Relaxed structures from a DFT study of these cases:
- Au on Si's site with added H near the interface of SiO2 on Si(001)
- Au on Si's site near the interface of SiO2 on Si(001)

They can include metastable forms and reference structures, such as a clean host or a free molecule. Learned potentials proposed many of the starting structures, and made any amorphous part.

A periodic cell (AuH6O86Si165, charge -2, net moment 1 μB), relaxed in r2SCAN:
258
Lattice="12.1738 0 0 0 12.1738 0 -0.3008 0.1299 29.8115" pbc="T T T"
O 5.977 6.067 0.096
Si 9.361 11.248 0.111
O 3.817 1.39 0.197
Si 2.466 8.948 0.407
Si 2.268 0.923 0.539
O 10.427 10.096 0.477
Si 4.49 5.551 0.643
Si 11.732 7.678 0.635
Si 7.118 10.563 0.631
Si 5.293 1.922 0.698
Si 11.915 3.911 0.731
Si 7.463 6.615 0.677
Si 9.567 3.288 0.895
O 9.875 0.319 0.991
Si 2.326 10.982 1.679
Si 3.523 7.339 1.826
Si 6.118 0.08 1.923
Si 1.125 2.435 1.945
Si 7.207 8.586 1.935
Si 10.914 9.433 1.925
Si 8.42 4.967 2.037
Si 12.108 5.869 1.983
Si 4.828 3.735 2.072
Si 9.667 1.396 2.215
Si 4.176 11.561 3.145
Si 5.33 8.008 3.247
Si 0.52 10.415 3.166
Si 2.925 3.141 3.317
Si 1.77 6.64 3.264
Si 9.046 9.09 3.331
Si 7.811 0.689 3.431
Si 11.59 1.778 3.441
Si 6.65 4.284 3.413
Si 10.255 5.554 3.39
Si 1.129 8.549 4.55
Si 3.55 1.22 4.564
Si 5.997 6.177 4.649
Si 4.75 9.807 4.629
Si 10.887 3.672 4.689
Si 2.37 4.916 4.728
Si 8.444 10.96 4.668
Si -0.045 12.109 4.723
Si 7.213 2.481 4.789
Si 9.658 7.343 4.765
Si 1.784 0.609 6.019
Si 5.338 1.838 6.021
Si 4.206 5.527 6.049
Si 11.526 7.971 6.029
Si 2.933 9.156 5.981
Si 6.591 10.375 6.009
Si 10.262 11.553 6.046
Si 9.079 3.065 6.075
Si 0.525 4.303 6.052
Si 7.806 6.735 6.066
Si 9.674 1.221 7.402
Si 1.145 2.45 7.373
Si 4.78 3.671 7.392
Si 8.447 4.894 7.407
Si -0.068 6.133 7.399
Si 3.568 7.352 7.388
Si 7.195 8.566 7.405
Si 10.882 9.76 7.425
Si 2.361 10.97 7.387
Si 5.988 12.202 7.383
Si 7.825 0.639 8.746
Si 11.495 1.853 8.749
Si 6.623 4.262 8.749
Si 2.954 3.075 8.751
Si 10.274 5.521 8.759
Si 1.755 6.722 8.76
Si 5.391 7.937 8.777
Si 9.029 9.152 8.763
Si 0.536 10.4 8.767
Si 4.178 11.577 8.753
Si -0.066 0.059 10.135
Si 3.556 1.241 10.109
Si 7.24 2.461 10.132
Si 10.915 3.691 10.115
Si 2.373 4.89 10.127
Si 6.007 6.075 10.117
Si 9.62 7.32 10.122
Si 1.123 8.553 10.097
Si 4.774 9.767 10.124
Si 8.435 10.996 10.112
Si 11.455 7.934 11.433
Si 1.747 0.661 11.525
Si 5.389 1.845 11.461
Si 9.076 3.117 11.481
Si 0.557 4.315 11.502
Si 4.2 5.485 11.499
Si 7.816 6.677 11.511
Si 2.957 9.097 11.458
Si 6.607 10.381 11.47
Si 10.261 11.631 11.47
Si 9.693 1.31 12.837
Si 0.024 6.191 12.789
Si 3.487 7.264 12.827
Si 7.172 8.532 12.808
Si 10.84 9.77 12.773
Si 2.311 10.92 12.789
Si 5.987 12.211 12.832
Si 1.202 2.514 12.927
Si 4.797 3.635 12.867
Si 8.474 4.883 12.942
Si 5.321 7.929 14.143
Si 8.992 9.194 14.115
Si 0.48 10.307 14.148
Si 4.138 11.499 14.132
Si 7.825 0.75 14.155
Si 11.505 1.925 14.242
Si 10.42 5.579 14.175
Si 6.586 4.224 14.277
Si 3.069 3.014 14.355
Au 1.761 6.655 14.361
Si 8.352 11.06 15.42
Si -0.114 12.153 15.438
Si 5.976 6.151 15.497
Si 9.758 7.443 15.467
Si 3.593 1.061 15.603
Si 10.984 3.773 15.629
Si 0.965 8.537 15.625
Si 4.726 9.72 15.554
Si 7.172 2.398 15.749
Si 2.622 4.867 15.713
Si 7.956 6.599 16.625
Si 10.233 11.474 16.74
Si 1.782 0.095 16.82
Si 2.754 9.352 16.843
Si 6.412 10.895 16.751
Si 8.94 3.579 16.862
Si 5.538 1.031 16.977
Si 0.757 4.338 16.97
Si 11.231 8.572 16.972
O 8.328 5.081 17.13
Si 4.411 5.497 17.12
O 10.603 10.021 17.41
O 2.382 10.856 17.402
O 0.392 5.788 17.635
H 9.952 0.265 17.84
H 5.092 4.437 17.934
O 7.807 7.6 17.917
O 1.252 0.801 18.197
O 3.057 8.406 18.179
O 6.885 10.154 18.164
O 0.979 3.396 18.316
O 9.273 3.122 18.414
O 11.323 7.875 18.46
Si 4.149 7.297 18.654
Si 7.016 8.674 18.808
Si 11.711 6.369 18.855
O 5.52 8.106 19.031
Si 1.574 2.108 19.068
O 10.369 5.502 19.059
Si 4.608 1.352 19.176
O 3.191 2.187 19.259
Si 9.684 4.152 19.597
O 4.352 12.032 19.819
O 5.618 2.146 20.185
O 0.437 6.343 20.189
O 3.706 6.724 20.153
O 7.839 8.818 20.201
O 8.396 4.6 20.449
O 0.798 1.942 20.494
O 10.759 3.407 20.522
H 2.145 11.001 20.57
O 6.07 5.724 20.806
Si 3.471 11.393 21.037
O 7.997 1.48 21.081
H 2.415 7.956 21.111
O 8.708 11.151 21.133
O 10.588 0.866 21.162
Si 11.542 2.189 21.195
Si 4.7 6.361 21.388
Si 6.54 2.035 21.5
Si 7.265 4.915 21.524
Si 8.123 9.695 21.52
Si 9.101 0.446 21.649
Si 0.555 6.933 21.672
O 4.213 10.105 21.686
O 1.752 8.008 21.811
O 6.71 3.516 22.136
O 11.342 7.651 22.077
O 3.333 0.343 22.207
O 5.065 7.694 22.222
O 4.007 5.242 22.333
O 6.731 9.812 22.329
O 9.204 9.036 22.51
O 5.854 1.072 22.626
Si 5.239 9.258 22.584
O 11.776 2.638 22.739
O 0.771 5.656 22.65
O 7.778 5.832 22.765
Si 4.33 1.129 23.196
O 3.89 2.679 23.18
O 9.978 4.576 23.213
Si 10.394 8.239 23.222
O 9.009 0.537 23.271
Si 3.878 4.229 23.582
Si 11.001 3.506 23.859
Si 8.955 5.652 23.858
O 9.734 7.043 24.108
Si 1.074 5.295 24.182
O 11.28 9.156 24.233
O 4.982 9.433 24.19
O 2.461 4.5 24.303
O 11.285 0.233 24.464
Si 9.836 0.935 24.588
O 4.244 0.445 24.674
O 5.044 4.504 24.684
O 10.089 2.521 24.76
O -0.089 4.311 24.753
O 1.132 6.661 25.032
O 1.689 11.991 24.959
O 4.801 7.049 25.13
O 8.386 5.114 25.265
Si 5.431 8.505 25.441
O 7.058 8.488 25.6
Si 0.214 12.159 25.605
Si 3.083 12.273 25.749
Si 11.174 9.38 25.84
O 9.054 0.442 25.893
Si 4.943 5.617 25.856
O 9.582 9.428 26.107
O -0.248 10.754 26.307
Si 1.115 7.374 26.478
O 2.258 8.52 26.495
O 0.312 1.321 26.559
O 11.862 8.137 26.64
Si 8.064 9.261 26.619
O 2.908 1.393 26.719
Si 7.747 5.074 26.74
O 6.277 5.744 26.748
O 3.306 11.003 26.72
O 3.673 5.256 26.768
O 7.443 10.749 26.809
O 4.816 8.973 26.872
O 7.455 3.551 27.178
Si 8.27 12.09 27.181
Si 3.321 9.477 27.25
Si 1.558 1.927 27.452
O 1.752 3.548 27.608
O 1.381 6.207 27.591
O 7.267 1.034 27.755
Si 2.476 5.006 27.814
O 8.729 5.876 27.755
O 8.158 8.466 28.021
Si 7.284 2.516 28.402
O 9.318 11.716 28.352
Si 8.734 7.15 28.796
O 3.018 9.38 28.837
O 1.274 1.205 28.875
H -0.165 4.28 29.131
O 5.89 2.613 29.235
H 6.038 10.479 29.193
O 8.563 2.8 29.34
O 3.159 5.152 29.275
O 10.267 7.427 29.315
O 0.67 8.456 29.806

A periodic cell (AuH6O86Si165, charge -2, net moment 1 μB), relaxed in r2SCAN:
258
Lattice="12.1738 0 0 0 12.1738 0 -0.3008 0.1299 29.8115" pbc="T T T"
O 5.983 6.08 0.085
Si 9.375 11.252 0.114
O 3.821 1.401 0.185
Si 2.471 8.952 0.402
Si 2.275 0.93 0.534
O 10.446 10.105 0.477
Si 4.495 5.561 0.629
Si 11.739 7.682 0.63
Si 7.132 10.573 0.63
Si 5.297 1.934 0.689
Si 11.927 3.922 0.722
Si 7.468 6.631 0.668
Si 9.578 3.302 0.886
O 9.893 0.331 0.98
Si 2.34 10.99 1.671
Si 3.534 7.349 1.82
Si 6.13 0.095 1.912
Si 1.141 2.449 1.936
Si 7.218 8.598 1.932
Si 10.929 9.439 1.924
Si 8.435 4.985 2.026
Si 12.124 5.878 1.978
Si 4.839 3.749 2.061
Si 9.684 1.409 2.204
Si 4.19 11.575 3.135
Si 5.341 8.022 3.24
Si 0.537 10.426 3.161
Si 2.94 3.156 3.31
Si 1.784 6.654 3.26
Si 9.059 9.104 3.324
Si 7.827 0.705 3.418
Si 11.608 1.793 3.43
Si 6.665 4.302 3.399
Si 10.271 5.571 3.382
Si 1.149 8.565 4.546
Si 3.571 1.236 4.553
Si 6.017 6.194 4.64
Si 4.766 9.824 4.621
Si 10.912 3.69 4.677
Si 2.393 4.933 4.722
Si 8.462 10.978 4.655
Si -0.024 12.126 4.713
Si 7.234 2.501 4.772
Si 9.679 7.362 4.758
Si 1.806 0.626 6.009
Si 5.362 1.859 6.006
Si 0.55 4.321 6.043
Si 4.229 5.547 6.043
Si 11.547 7.991 6.024
Si 2.953 9.176 5.977
Si 6.61 10.397 5.995
Si 10.283 11.57 6.032
Si 9.104 3.083 6.055
Si 7.827 6.755 6.054
Si 6.013 0.054 7.368
Si 9.699 1.242 7.382
Si 1.177 2.469 7.364
Si 4.81 3.691 7.382
Si 8.479 4.912 7.387
Si -0.04 6.152 7.389
Si 3.593 7.374 7.382
Si 7.219 8.593 7.388
Si 10.909 9.786 7.419
Si 2.384 10.993 7.383
Si 7.852 0.668 8.726
Si 11.522 1.868 8.727
Si 2.986 3.099 8.746
Si 6.661 4.28 8.729
Si 10.303 5.538 8.741
Si 9.051 9.184 8.749
Si 4.204 11.61 8.742
Si 1.781 6.743 8.754
Si 5.42 7.966 8.762
Si 0.562 10.424 8.77
Si -0.033 0.094 10.134
Si 3.589 1.27 10.112
Si 7.269 2.48 10.121
Si 10.944 3.699 10.089
Si 2.398 4.912 10.121
Si 6.049 6.099 10.084
Si 9.65 7.345 10.09
Si 1.152 8.573 10.096
Si 4.811 9.804 10.105
Si 8.473 11.039 10.098
Si 11.472 7.95 11.415
Si 2.998 9.135 11.438
Si 6.644 10.437 11.449
Si 1.778 0.707 11.531
Si 5.423 1.876 11.466
Si 9.113 3.122 11.46
Si 0.572 4.325 11.482
Si 4.251 5.506 11.457
Si 7.854 6.704 11.479
Si 10.297 11.668 11.471
Si 6.036 0.077 12.849
Si 0.027 6.192 12.758
Si 3.623 7.312 12.771
Si 7.256 8.592 12.752
Si 10.891 9.799 12.756
Si 2.363 10.963 12.772
Si 9.731 1.339 12.859
Si 4.812 3.675 12.855
Si 8.492 4.888 12.893
Si 1.222 2.559 12.952
Si 10.416 5.571 14.12
Si 5.426 8.018 14.075
Si 9.043 9.245 14.096
Si 0.544 10.316 14.119
Si 4.165 11.574 14.137
Si 7.875 0.778 14.198
Si 6.621 4.25 14.233
Au 1.836 6.714 14.213
Si 11.542 1.928 14.293
Si 3.074 3.138 14.376
Si 6.14 6.244 15.382
Si 9.828 7.46 15.383
Si 4.799 9.773 15.516
Si 8.412 11.079 15.47
Si -0.076 12.122 15.469
Si 3.581 1.137 15.618
Si 10.919 3.8 15.637
Si 1.088 8.536 15.57
Si 2.833 5.152 15.681
Si 7.152 2.443 15.759
Si 8.05 6.67 16.581
Si 1.822 0.075 16.84
Si 2.856 9.347 16.801
Si 6.439 10.953 16.765
Si 10.322 11.357 16.805
Si 8.895 3.627 16.872
O 1.733 4.862 16.869
Si 11.355 8.462 16.86
Si 5.516 1.085 16.994
Si 4.67 5.613 17.046
O 8.357 5.157 17.147
Si 0.288 4.408 17.385
O 10.715 9.874 17.416
O 2.481 10.844 17.365
H 5.272 4.475 17.813
O 7.818 7.705 17.829
H 10.075 0.095 17.956
O 3.159 8.394 18.128
O 11.526 7.565 18.22
O 6.873 10.22 18.194
O 1.284 0.67 18.268
O 0.635 3.169 18.397
O 9.248 3.157 18.416
Si 4.266 7.314 18.634
Si 11.651 6.073 18.814
Si 7.06 8.73 18.801
Si 1.473 2.011 19.123
O 5.588 8.143 19.119
Si 4.522 1.412 19.185
O 3.09 2.244 19.245
O 10.172 5.577 19.283
Si 9.597 4.121 19.674
O 4.265 12.087 19.812
O 0.426 6.175 20.132
O 3.727 6.683 20.076
O 5.522 2.195 20.215
O 7.941 8.84 20.157
O 10.733 3.37 20.525
O 8.281 4.42 20.535
O 0.752 1.817 20.573
H 2.133 10.919 20.569
O 6.037 5.696 20.843
H 2.388 7.84 20.938
Si 3.438 11.38 21.03
O 7.912 1.499 21.102
O 10.504 0.855 21.2
Si 11.491 2.149 21.231
O 8.609 11.178 21.177
Si 4.646 6.328 21.372
Si 6.449 2.033 21.525
Si 8.14 9.673 21.517
Si 7.184 4.86 21.597
Si 0.543 6.846 21.587
Si 9.01 0.467 21.687
O 1.744 7.924 21.652
O 4.264 10.134 21.658
O 11.353 7.601 22.017
O 3.25 0.308 22.216
O 6.584 3.49 22.232
O 4.955 7.665 22.217
O 3.93 5.204 22.297
O 6.748 9.661 22.326
O 9.273 9.062 22.476
O 5.775 1.017 22.608
O 0.766 5.622 22.631
Si 5.219 9.218 22.566
O 11.738 2.619 22.765
O 7.737 5.804 22.796
Si 4.259 1.095 23.193
O 3.834 2.649 23.182
O 9.954 4.564 23.198
Si 10.433 8.214 23.174
O 8.935 0.58 23.307
Si 3.836 4.205 23.565
Si 10.974 3.508 23.873
Si 8.948 5.648 23.854
O 9.735 7.039 24.06
Si 1.056 5.29 24.171
O 11.323 9.113 24.201
O 4.964 9.418 24.169
O 2.432 4.481 24.311
O 11.238 0.241 24.466
Si 9.796 0.957 24.608
O 5.016 4.502 24.648
O 4.204 0.417 24.673
O 10.063 2.539 24.791
O -0.119 4.327 24.755
O 1.65 11.994 24.949
O 1.124 6.663 25.009
O 4.789 7.042 25.129
O 8.415 5.122 25.278
Si 5.416 8.501 25.428
O 7.043 8.484 25.586
Si 0.176 12.158 25.598
Si 3.042 12.262 25.746
Si 4.932 5.6 25.835
Si 11.17 9.359 25.802
O 9.031 0.462 25.917
O 9.572 9.415 26.036
O 11.901 10.74 26.281
Si 1.103 7.363 26.461
O 2.246 8.509 26.49
O 0.283 1.312 26.566
O 11.848 8.124 26.625
Si 8.066 9.254 26.589
O 2.88 1.387 26.709
Si 7.749 5.059 26.739
O 6.273 5.714 26.721
O 3.261 10.996 26.72
O 3.67 5.233 26.756
O 7.446 10.739 26.802
O 4.803 8.983 26.853
O 7.465 3.529 27.163
Si 3.306 9.47 27.242
Si 8.258 12.081 27.196
Si 1.536 1.921 27.45
O 1.74 3.541 27.61
O 1.373 6.194 27.57
O 7.255 1.017 27.79
Si 2.471 4.998 27.803
O 8.716 5.858 27.771
O 8.186 8.46 27.988
Si 7.287 2.514 28.403
O 9.322 11.703 28.35
Si 8.74 7.151 28.788
O 3.022 9.37 28.831
O 1.267 1.2 28.876
H -0.154 4.299 29.123
O 5.89 2.635 29.228
H 6.06 10.485 29.188
O 8.565 2.81 29.338
O 3.159 5.164 29.262
O 10.272 7.425 29.313
O 0.676 8.462 29.799

A periodic cell (AuH6O86Si165, charge -1), relaxed in r2SCAN:
258
Lattice="12.1738 0 0 0 12.1738 0 -0.3008 0.1299 29.8115" pbc="T T T"
O 5.981 6.07 0.1
Si 9.365 11.249 0.108
O 3.82 1.39 0.201
Si 2.47 8.95 0.405
Si 2.27 0.924 0.535
O 10.427 10.092 0.475
Si 4.493 5.552 0.641
Si 11.736 7.678 0.632
Si 7.122 10.564 0.627
Si 5.297 1.923 0.695
Si 11.917 3.912 0.727
Si 7.468 6.616 0.675
Si 9.57 3.287 0.891
O 9.882 0.311 0.999
Si 2.328 10.983 1.676
Si 3.526 7.34 1.825
Si 6.121 0.08 1.919
Si 1.127 2.436 1.941
Si 7.211 8.588 1.933
Si 10.915 9.432 1.921
Si 8.422 4.966 2.035
Si 12.111 5.869 1.981
Si 4.831 3.736 2.07
Si 9.67 1.396 2.212
Si 4.178 11.562 3.14
Si 5.333 8.009 3.243
Si 0.521 10.416 3.161
Si 2.927 3.142 3.312
Si 1.772 6.641 3.261
Si 9.048 9.095 3.33
Si 7.813 0.69 3.427
Si 11.593 1.78 3.438
Si 6.653 4.283 3.412
Si 10.257 5.556 3.386
Si 1.13 8.55 4.544
Si 3.553 1.222 4.557
Si 6 6.177 4.644
Si 4.752 9.808 4.624
Si 10.89 3.674 4.684
Si 2.372 4.917 4.723
Si 8.446 10.965 4.668
Si -0.044 12.11 4.717
Si 7.214 2.479 4.787
Si 9.659 7.345 4.76
Si 1.785 0.61 6.009
Si 5.338 1.833 6.018
Si 0.527 4.305 6.046
Si 4.209 5.526 6.042
Si 11.527 7.975 6.022
Si 2.935 9.157 5.974
Si 6.591 10.378 6.004
Si 10.265 11.562 6.045
Si 9.082 3.064 6.069
Si 7.808 6.736 6.061
Si 9.678 1.229 7.408
Si 1.146 2.449 7.364
Si 4.783 3.669 7.384
Si 8.452 4.893 7.399
Si -0.068 6.136 7.391
Si 3.572 7.352 7.379
Si 7.194 8.569 7.397
Si 10.881 9.764 7.418
Si 2.363 10.973 7.376
Si 5.986 12.198 7.386
Si 7.825 0.641 8.743
Si 2.957 3.061 8.737
Si 6.63 4.255 8.737
Si 1.758 6.723 8.747
Si 11.503 1.866 8.755
Si 10.276 5.526 8.752
Si 5.392 7.936 8.771
Si 9.025 9.162 8.754
Si 0.534 10.414 8.752
Si 4.172 11.57 8.755
Si -0.068 0.065 10.135
Si 3.557 1.236 10.109
Si 7.246 2.462 10.129
Si 10.924 3.71 10.123
Si 2.381 4.882 10.1
Si 6.027 6.071 10.098
Si 9.605 7.324 10.105
Si 1.119 8.563 10.07
Si 4.766 9.755 10.127
Si 8.426 10.997 10.111
Si 11.436 7.98 11.396
Si 1.747 0.66 11.527
Si 5.397 1.835 11.455
Si 9.086 3.122 11.479
Si 0.586 4.336 11.507
Si 4.226 5.438 11.459
Si 7.818 6.678 11.514
Si 2.932 9.085 11.457
Si 6.594 10.378 11.471
Si 10.25 11.645 11.463
Si 0.031 6.263 12.75
Si 9.693 1.317 12.838
Si 3.485 7.198 12.77
Si 7.131 8.522 12.806
Si 10.804 9.783 12.766
Si 2.294 10.911 12.797
Si 5.982 12.206 12.833
Si 1.214 2.522 12.932
Si 4.827 3.623 12.866
Si 8.511 4.892 12.939
Si 8.958 9.19 14.115
Si 0.447 10.298 14.147
Si 4.125 11.503 14.133
Si 7.823 0.75 14.152
Si 11.51 1.927 14.24
Si 10.459 5.609 14.197
Si 5.279 7.903 14.162
Si 6.618 4.223 14.281
Si 3.087 3.029 14.358
Au 1.765 6.669 14.355
Si 8.339 11.059 15.418
Si -0.13 12.152 15.446
Si 5.981 6.138 15.504
Si 9.747 7.457 15.475
Si 3.587 1.061 15.616
Si 10.994 3.777 15.635
Si 0.906 8.518 15.637
Si 4.712 9.722 15.553
Si 2.665 4.895 15.736
Si 7.179 2.39 15.755
Si 7.954 6.6 16.638
Si 10.21 11.484 16.749
Si 1.768 0.083 16.823
Si 2.747 9.317 16.833
Si 6.405 10.894 16.755
Si 8.943 3.578 16.869
Si 5.536 1.03 16.985
Si 0.762 4.361 16.973
Si 11.194 8.583 17.007
O 8.326 5.079 17.127
Si 4.444 5.489 17.154
O 10.585 10.037 17.433
O 2.327 10.813 17.369
O 0.393 5.803 17.645
H 9.922 0.285 17.836
H 5.101 4.401 17.945
O 7.801 7.601 17.924
O 1.262 0.785 18.207
O 3.049 8.374 18.163
O 6.888 10.156 18.16
O 1.012 3.385 18.278
O 9.279 3.12 18.414
O 11.305 7.877 18.48
Si 4.156 7.293 18.676
Si 7.016 8.681 18.82
Si 11.706 6.371 18.873
O 10.366 5.498 19.049
O 5.515 8.122 19.031
Si 1.584 2.104 19.065
Si 4.612 1.344 19.189
O 3.2 2.187 19.253
Si 9.683 4.151 19.604
O 4.342 12.021 19.813
O 5.627 2.134 20.186
O 0.435 6.342 20.198
O 3.708 6.728 20.167
O 7.843 8.824 20.204
O 8.391 4.601 20.442
O 0.801 1.959 20.484
O 10.766 3.413 20.519
H 2.142 11 20.581
O 6.068 5.722 20.807
Si 3.469 11.39 21.046
O 8.006 1.483 21.08
H 2.419 7.959 21.131
O 8.717 11.154 21.128
O 10.597 0.871 21.156
Si 11.548 2.195 21.198
Si 4.706 6.361 21.405
Si 6.55 2.031 21.506
Si 7.265 4.915 21.527
Si 8.128 9.703 21.527
Si 9.111 0.448 21.65
Si 0.553 6.936 21.685
O 4.213 10.101 21.689
O 1.742 8.021 21.814
O 6.713 3.515 22.134
O 11.335 7.646 22.079
O 3.343 0.348 22.205
O 5.077 7.699 22.225
O 4.009 5.245 22.345
O 6.732 9.825 22.325
O 9.206 9.04 22.515
O 5.863 1.067 22.629
Si 5.244 9.262 22.592
O 11.783 2.645 22.739
O 0.78 5.657 22.656
O 7.782 5.834 22.762
Si 4.338 1.13 23.201
O 3.903 2.68 23.179
O 9.98 4.579 23.212
Si 10.393 8.24 23.229
O 9.018 0.536 23.269
Si 3.881 4.227 23.593
Si 11.003 3.509 23.862
Si 8.956 5.653 23.86
O 9.73 7.045 24.113
Si 1.079 5.294 24.19
O 11.285 9.155 24.235
O 4.989 9.436 24.195
O 2.461 4.49 24.308
O 11.291 0.234 24.463
Si 9.841 0.935 24.589
O 4.249 0.445 24.677
O 5.047 4.503 24.693
O 10.091 2.522 24.757
O -0.089 4.314 24.757
O 1.141 6.659 25.038
O 1.695 11.992 24.959
O 4.808 7.051 25.13
O 8.384 5.112 25.264
Si 5.437 8.506 25.446
O 7.064 8.488 25.602
Si 0.219 12.16 25.604
Si 11.18 9.382 25.843
Si 3.088 12.274 25.752
O 9.056 0.442 25.891
Si 4.947 5.62 25.862
O 9.588 9.43 26.108
O -0.243 10.755 26.307
Si 1.12 7.375 26.483
O 2.264 8.521 26.5
O 0.316 1.324 26.558
O 11.867 8.138 26.642
Si 8.07 9.262 26.62
O 2.913 1.395 26.72
Si 7.749 5.074 26.741
O 3.311 11.004 26.724
O 3.675 5.263 26.772
O 6.28 5.746 26.755
O 7.448 10.748 26.812
O 4.822 8.973 26.876
O 7.458 3.551 27.178
Si 8.273 12.091 27.179
Si 3.327 9.479 27.252
Si 1.562 1.929 27.45
O 1.755 3.55 27.61
O 1.383 6.21 27.599
O 7.268 1.033 27.755
Si 2.477 5.009 27.815
O 8.734 5.874 27.755
O 8.164 8.468 28.023
Si 7.286 2.516 28.4
O 9.322 11.722 28.352
Si 8.74 7.149 28.792
O 3.025 9.382 28.841
O 1.276 1.208 28.874
H -0.161 4.283 29.129
O 5.894 2.615 29.236
H 6.037 10.477 29.193
O 8.565 2.797 29.341
O 3.162 5.151 29.278
O 10.271 7.424 29.317
O 0.674 8.457 29.808
